Simulation summary

## amorphous InGaZnO4 with a low mass density of 5.24 g cm⁻³, Zn atom (with a share of the trapped electrons; neighbours O at 2.00, 2.07 and 2.14 Å; nearest metal Ga at 2.55 Å; 1.75 Å from the defect) at an O vacancy (charge 0; the missing O was bonded to 1 Ga and 2 Zn; nearest metals Ga at 1.6 Å, Zn at 1.7 Å, Zn at 2.1 Å, Zn at 2.9 Å and Ga at 3.0 Å)
r2SCAN results
remark: a learned potential made the glass; includes a lasting rearrangement of the glass
change in s-orbital occupation in the atomic sphere relative to the same atom in the defect-free structure: 0.08